At the r²SCAN+rVV10 level, the (01-14) surface of Pt2Ag (#164) shows a work function of 5.43 eV.

According to DFT (r2SCAN), CrTi2VO5N (#1) has a crystal density of 4.80 g/cc, a signed distance to the hull of all other phases (positive above) of 57 meV/atom and an atomization energy per atom of 6.28 eV per atom.

At the full matrix elements in PBEsol, on HSE06's bands level, rhombohedral Al4C3 shows a μ_h from full matrix elements of 21 cm² V⁻¹ s⁻¹.

At the DFT (r2SCAN) level, BaSi2 (I41/amd) shows a shear elastic modulus of 18 GPa and a Young's modulus of 48 GPa.

According to DFT (r2SCAN), CsGaP2 (#14) has a V/N of 27.8 Å³/atom.

At the DFT (r2SCAN) level, Hf2ZrN4 (#227) (carriers: electrons, per-atom: 0.05) shows a r2SCAN superconducting transition temperature at a doping of 0.05 electrons per atom of 0.0 K, a superconducting T_c from an anisotropic r2SCAN calculation with 0.05 extra electrons/atom of 0.0 K, a r2SCAN electron-phonon coupling constant λ at a doping of 0.05 electrons per atom of 0.22 and a r2SCAN logarithmically averaged phonon energy ħω_log with 0.05 added electrons per atom of 36.9 meV.

According to DFT (r2SCAN), Ta3CrFe4Sb4 (#215) has a largest local moment of 2.91 μB, a magnetisation μ_0M of 0.06 T, a magnitude of the spin polarisation of the Fermi-level density of states of 100 % and a magnetic energy difference ΔE = E_other − E_FM (lowest-energy other order) of 12 meV per magnetic atom.

According to hybrid DFT (HSE06), CaSb2Te4 (#166) has a calculated smallest valence-to-conduction band separation at the same k-point of 0.87 eV.

According to DFT (r2SCAN), CoPt8 (I4/mmm) has a crystal density of 20.00 g/cc, a signed distance to the hull of all other phases (positive above) of -7 meV/atom, an atomization energy per atom of 5.65 eV per atom and a Fermi-level density of states of 1.05 per eV per atom.

According to r²SCAN+rVV10, cubic PbF2 has a crystal density of 7.96 g/cc, a signed distance to the hull of all other phases (positive above) of 13 meV/atom and an atomization energy per atom of 4.20 eV per atom. When it is measured, the density is 7.79 g/cm³ (fluorite, 300 K, X-ray density). When PbF2 (phase not stated) is measured, the cohesive energy is 3.51 eV per atom (heats of formation).

At the hybrid DFT (HSE06) level, ZnAl4P4S (#156) shows a V/N of 20.5 Å³/atom.

According to Boltzmann equation in r²SCAN, Zn2CoGa3O8 (R-3m) (temperature: 300) has a mean phonon thermal conductivity at room temperature calculated with the r2SCAN functional of 27.1 W m-1 K-1, a lattice contribution to the thermal conductivity along the least conducting axis at room temperature, calculated by solving the BTE with the r²SCAN functional of 26.63 W m-1 K-1, an anisotropy factor κ_lat(max)/κ_lat(min) at room temperature from the BTE with the r2SCAN meta-GGA of 1.05, an average phonon broadening relative to mode frequency at room temperature from the BTE with the r2SCAN functional of 1.08 % and a relative coherence contribution to the lattice thermal conductivity at room temperature (BTE, r2SCAN) of 1.55 %.